formula  case  method  result
second intermediate in the aqueous oxidation of the Si-H bond of SiH(SiH3)(OH)-H (a cluster model of silicon) by peracetic acid  3 further explicit waters, etchant at 1 mol/L, multistep oxidation; at this point: adduct  B3LYP-D4/C-PCM  Si–H(leaving group) distance 1.479 Å
transition state of the gas-phase protolysis SiH(N(CH3)2)3 + HCl → SiCl(N(CH3)2)3 + H2  S = 0 pathway  ωB97X-D3(BJ)  distance between the Si and H atoms of the bond being broken 1.86 Å; Mayer bond order for the Si-H bond being cleaved 0.29; distance between the H and Cl atoms of the bond being broken 1.85 Å; Mayer bond order for the H-Cl bond being cleaved 0.19; forming Si–Cl bond length 2.77 Å; MBO of the forming Si–Cl bond 0.48